First-principles data

Sc3Y2InAl3N9 (P31m)
functional: PET-OMAD-S (machine-learned potential)
heat of formation: -1.44 eV per atom

In3Ga5Se8 (Cm)
functional: PBE+D3
electron effective mass: 0.09 m₀

C11b NbSi2
functional: PBEsol
average DOS within approximately ±0.4 eV of the Fermi level: 0.341 states/eV per atom

ordered Ge0.5Si0.5P (010) (Cm), 8.6 Å thick film
functional: BLYP
remark: doubtful: it includes the strain energy of another functional's geometry
γ_surf: 0.24 J m-2

SnPtS4 (110) (Imma), 7.6 Å thick film
functional: PBE0@PBE
valence band maximum below the vacuum level: 6.79 eV

Ga8Te2Se5S (Pm), neutral S self-interstitial, supercell of 32 atoms
functional: HSE06@PBE
calculated widest band gap in the vicinity of the Fermi level: 1.282 eV
calculated HOMO-LUMO gap: 1.282 eV

NaNbSe2 (11-20) (P63/mmc), 5.3 Å thick film
functional: PET-OMAD-S+D3(BJ) (machine-learned potential)
γ_surf: 1.39 J m-2

Zn2Sn3O8 (P63mc)
functional: PBEsol
unit cell dimension a: 6.268 Å
unit cell dimension c: 9.302 Å

SnBiSbTe4 (R3m), 2D sheet, thickness of 2 layers
functional: LDA
valence band maximum below the vacuum level: 4.93 eV

NbNO (C2/m)
functional: MACE-MPA-0+D3(BJ) (machine-learned potential)
heat of formation: -1.72 eV per atom

tetragonal CsAgCl2
functional: PBEsol
heat of formation: -1.26 eV per atom

hexagonal MnSb (10-10), 10.6 Å thick film
functional: PBEsol
remark: doubtful: it includes the strain energy of another functional's geometry
γ_surf: 1.06 J m-2

Sn2GeSi (P-4m2), Co substituting for Si, 1 in 8
functional: PBEsol
unit cell dimension a: 4.274 Å
unit cell dimension c: 6.014 Å
average distance from the dopant site to its 4 nearest neighbors: 2.460 Å
per-atom volume change ΔV/V0: -0.993 %

C (R-3m), neutral C self-interstitial, supercell of 36 atoms
functional: rev-vdW-DF2
remark: doubtful: the moment doesn't fit the electron count, so bands are partly filled on this k-mesh
total magnetic moment per cell: 1.456 μ_B
largest single-site spin moment (m_max): 0.507 μ_B

SnSeS (110) (Imma), 8.0 Å thick film
functional: r2SCAN
valence band maximum below the vacuum level: 6.05 eV

ordered In0.75Ga0.25Sb (Amm2)
functional: MACE-MPA-0 (machine-learned potential)
V/N: 34.5 Å³/atom

ordered InSe0.5S0.5 (P63mc), 2D sheet, thickness of 3 layers
functional: r2SCAN+D3(BJ)
calculated lowest direct band-gap energy E_dir: 1.361 eV

FeTaS4 (P-6m2), neutral S vacancy (next to 3 Ta), supercell size: 24 atoms, reference: pure elements
functional: PBE+D3(BJ)
defect formation energy: 3.19 eV

PaN (Fm-3m), neutral C interstitial, 32-atom cell
functional: r2SCAN
average DOS within approximately ±0.4 eV of the Fermi level: 0.702 states/eV per atom

YAlN2 (R-3m)
functional: PBEsol
heat of formation: -1.38 eV per atom

Co2NiSi6 (P-3m1), (11-20) surface, 7.5 Å film
functional: PBEsol
work function Φ: 5.06 eV

WMo2S6, neutral antisite Mo on the W sublattice in a sheet, supercell of 36 atoms
functional: LDA
calculated widest band gap in the vicinity of the Fermi level: 1.769 eV
calculated HOMO-LUMO gap: 1.769 eV

Ba2SrZrTi2O9 (P-3m1)
functional: MACE-MPA-0+D3(BJ) (machine-learned potential)
C44: 97.52 GPa
highest zone-center phonon frequency of the computed cell: 781.0 cm⁻¹
Poisson's ratio from the Hill-averaged bulk and shear moduli: 0.251
polycrystalline longitudinal sound velocity: 7.223 km s⁻¹
isotropic aggregate VS: 4.163 km s⁻¹
Debye temperature from elastic constants: 580.6 K

RuFeCl6 (P-31m), neutral H at an interstitial site, supercell size: 24 atoms, reference: pure elements
functional: SevenNet-l3i5 (machine-learned potential)
remark: doubtful: it includes the strain energy of another functional's geometry
defect formation energy: 0.41 eV

Sn2AsBr (Pmn21), 2D sheet, thickness of 2 layers
functional: HSE03
calculated E_gap: 0.74 eV

In6Ga6TeS2Se9 (P31m)
functional: PET-OMAD-S+D3(BJ) (machine-learned potential)
bulk modulus: 35 GPa

TaSi3C4 (P3m1), (11-20) surface, 4.7 Å film
functional: RPBE
average DOS within approximately ±0.2 eV of the Fermi level: 0.240 states/eV per atom

TaVRu2 (110) (P4/mmm), 10.3 Å thick film
functional: LDA
average DOS within approximately ±0.2 eV of the Fermi level: 1.059 states/eV per atom

Bi4O4Cl3Br (Amm2)
functional: HSE06
calculated E_gap: 3.40 eV

Hf (0001) (P6/mmm), 7.1 Å thick film
functional: revPBE
average DOS within approximately ±0.2 eV of the Fermi level: 0.898 states/eV per atom

anatase TiO2 (I41/amd), N incorporated on the O sublattice, doped with 5% nitrogen and biaxially strained by +2.4% in the (001) plane
functional: PBE
remark: doubtful
largest single-site spin moment (m_max): 0.543 μ_B

SrNi2As2 (101) (I4/mmm), 11.6 Å thick film
functional: PBE
work function Φ: 4.39 eV